Calculated properties

Within PBE, orthorhombic Rb₂Se₅ (space group P2₁2₁2₁) (in the unit cell of Cs₂Se₅) is found to have a calculated E_gap of 1.01 eV.

Zr2GeSiO8 (space group I-4) (+2.4% uniaxial strain along [110]) was studied in PBE+D2, where its calculated E_gap equals 3.85 eV.

orthorhombic Pb₂ZrSnO₆ (space group Amm2) ((100) biaxial strain, ε = -2%) was studied in PBEsol, where its calculated E_gap equals 2.61 eV.

Within GW (G0W0@PBE), rhombohedral RuFe₃C₄ (space group R3) (applied [112̄0]–[11̄00] shear of +3.38%) is found to have a calculated E_gap of 0.28 eV.

tetragonal W₂HfCN₂ (space group I4/mmm) was studied in PBEsol, where its calculated E_gap equals 0.00 eV.

Within vdW-DF-cx, tetragonal Sr₂SnNbO₆ (space group P4/mmm) is found to have a calculated E_gap of 0.00 eV.

Within optB88-vdW, rhombohedral VHfSiN (space group R3m) (in the unit cell of TiHfSiN) is found to have a calculated E_gap of 0.00 eV.

Within HSE06, Zn6SeTe5 (space group Cmmm) is found to have a calculated E_gap of 0.00 eV.

Within PBE, orthorhombic PdSb₄ (space group Ccce) is found to have a calculated E_gap of 0.00 eV.

Within PBEsol, monoclinic LiPSe₂ (space group Cm) is found to have a calculated E_gap of 0.24 eV.

CdSnO2 (space group P4mm) (at 3 GPa) was studied in r2SCAN+rVV10, where its calculated E_gap equals 0.51 eV.

Within PBEsol, rhombohedral Li₂TiWO₆ (space group R3) (under uniaxial strain of +1.2% in the [0001] direction) is found to have a calculated E_gap of 2.91 eV.